Simulation summary

With DFT (LDA), we obtain for Sn4GeS4Se6 (space group P3m1, #156) (remark: doubtful: it includes the strain energy of another functional's geometry) a formation energy per atom of -0.3 eV per atom.

With hybrid DFT (HSE06), we obtain for Cd2Hg2ZnS5 (space group R3m) (+1.5% biaxial strain in the (0001) plane) a strain perpendicular to the (0001) plane of -1.198 %.

Calculations on BaAg2GaGe (space group I4mm, #107) with DFT-PBEsol (remark: without LO-TO splitting) yield a maximum zone-center phonon frequency (no LO-TO splitting) of 186 cm-1.

With vdW-DF-cx, we obtain for HgCu (space group R-3m, #166) a mean density of states in a window of roughly ±0.4 eV centred on EF of 0.264 states/eV per atom.

Calculations on TaIrCoAl (space group R3m, #160) with DFT (r2SCAN) yield an atomic volume of 14 A^3/atom.

With r2SCAN+D3(BJ)-ATM, we obtain for wurtzite MgSe (space group P6_3mc, #186) (+2% equibiaxial strain in (0001), other strain components zero) a total (electronic + ionic) dielectric constant of 7.

With PET-OMAD-S (machine-learned potential), we obtain for Mo3S2Se2Te2 (space group P3m1, #156) (remark: doubtful: it includes the strain energy of another functional's geometry) a formation energy per atom of -0.4 eV per atom.

With vdW-DF-C09, we obtain for Na3CrMo2O6 (space group C2/m, #12) (remark: not the ground state) a total magnetic moment per atom of 0.2 μ_B/atom.

With DFT-PBEsol, we obtain for MgZnS2 (space group I-42d, #122) an average ε∞ of 5.012, a static refractive index n(0) averaged over directions of 2.239 and a birefringence (ne − no) of 0.017.

With PET-OMat-S (machine-learned potential), we obtain for Hf4RuAl (space group I422) a VRH shear modulus G of 13.76 GPa, a VRH Young's modulus of 39.86 GPa, an elastic tensor component C11 of 155.2 GPa, an elastic tensor component C12 of 150.8 GPa, an elastic tensor component C13 of 102.4 GPa and an elastic tensor component C33 of 158.5 GPa.

Calculations on AlB2-type ZrB2 (space group P6/mmm, #191) (-1% equibiaxial strain in (10-10)) with DFT (r2SCAN) yield a minimum optical phonon frequency ω_min at the Γ point (imaginary modes negative) of 460.8 cm-1.

With PET-OMat-S (machine-learned potential), we obtain for Na2TlPSe4 (space group I-42m, #121) a minimum optical phonon frequency ω_min at the Γ point (imaginary modes negative) of 13.48 cm-1.